compound, space group, system, theory, remark, result
triclinic Cu3Na2Ge4O12, "P-1, no. 2", -, PBEsol, not the ground state, largest spin moment on one atom 0.612 μB
rhombohedral Zn5CdS5Se, "R3, no. 146", "point defect Cu(i)^0, 24-atom supercell", WC, doubtful, net spin moment of the cell 0.324 μB; largest spin moment on one atom 0.057 μB
rhombohedral germanium monophosphide, "R3m, no. 160", -, PBEsol, -, density of states within about 0.2 eV of the Fermi level 0.053 states/eV per atom
trigonal Ti6Ge2Si, "P31m, no. 157", "point defect V(Ge)^0, 54-atom supercell, elemental reference states", PBEsol, -, formation energy 3.8 eV
monoclinic BiSn2Au6, "C2/c, no. 15", -, r2SCAN+rVV10, -, density of states within about 0.4 eV of the Fermi level 0.354 states/eV per atom
cubic Al2Hf6N, "Fm-3m, no. 225", "point defect V(N)^0, 36-atom supercell, elemental reference states", PBEsol, -, formation energy 3.4 eV
TiIr7, Fm-3m, "Au substituting for Ir (next to 10 Ir and 2 Ti), 1 in 28", HSE06, -, density of states within about 0.4 eV of the Fermi level 0.519 states/eV per atom
rhombohedral AlGaSe3 (11-20), "R3c, no. 161", 12.9 Å slab, HSE06, "doubtful: the cells may differ in a second way, such as a distortion that only some of them made, so their differences needn't come from the stated change", ionization potential 6.7 eV
trigonal Y2CN2O2 (11-20), "P-3m1, no. 164", 9.2 Å slab, r2SCAN, -, electron affinity 1.2 eV
monoclinic AlIn3Sc2N6, "P2/m, no. 10", "point defect O(N) (next to 2 Al, 3 In and 1 Sc), 1 out of 12", r2SCAN, -, substitution energy -1.9 eV
cubic AuNi3C, "Pm-3m, no. 221", "point defect Ni(C)^0, 35-atom supercell", r2SCAN, -, density of states within about 0.4 eV of the Fermi level 0.737 states/eV per atom; spin polarisation near the Fermi level -5.37 %; net spin moment of the cell 0.819 μB; largest spin moment on one atom 0.379 μB
cubic AgMgSr2, "Fm-3m, no. 225", "point defect Pb(Mg), 1 out of 8", r2SCAN, -, substitution energy -1.9 eV
tetragonal Zr3Se2 (100), "I4/mmm, no. 139", 5.5 Å slab, HSE06, doubtful, density of states within about 0.2 eV of the Fermi level 0.491 states/eV per atom
monoclinic KHO, "P21/c, no. 14", "point defect Cu(i)^0, 24-atom supercell", HSE06, -, calculated widest gap near the Fermi level 1.631 eV; calculated gap between filled and empty levels 1.008 eV; net spin moment of the cell 1 μB; largest spin moment on one atom 0.109 μB
monoclinic NbRhO4 (010), "P2/c, no. 13", 17.1 Å slab, BEEF-vdW, doubtful: it includes the strain energy of another functional's geometry, surface energy 1.3 J/m2
Mg2TaN3, C2/c, "(110) surface, 5.0 Å film", HSE06, -, calculated smallest direct gap 2.867 eV
monoclinic Ni2Ir8V, "C2/m, no. 12", -, PBEsol, -, volume 13 Å³/atom
Zr6NiGe2, P-62m, -, OFR2, -, density of states within about 0.4 eV of the Fermi level 1.077 states/eV per atom
tetragonal TiGeO4 (100), "I-4m2, no. 119", 5.6 Å slab, r2SCAN, -, ionization potential 7.0 eV
tetragonal Mn2HoSi2 (100), "I4/mmm, no. 139", 3.8 Å slab, PBEsol, -, work function 4.2 eV
FePd3, P63/mmc, "Cu substituting for Fe, 1 in 6", r2SCAN, -, density of states within about 0.4 eV of the Fermi level 0.744 states/eV per atom; spin polarisation near the Fermi level -41.16 %; net spin moment of the cell 21.92 μB; largest spin moment on one atom 3.574 μB
Ba3Rh2BiO9, P-3m1, "neutral O vacancy (next to 1 Rh), 30-atom cell, from the pure elements", HSE06, doubtful: it includes the strain energy of another functional's geometry, formation energy 1.2 eV
hexagonal V2Nb3N5, "P-6m2, no. 187", "point defect v(V)^0, 40-atom supercell, elemental reference states", r2SCAN, -, formation energy 4.2 eV
TlHgCl3, Pnma, "(100) surface, 9.1 Å film", SevenNet-l3i5 (machine-learned potential), -, surface energy 0.1 J/m2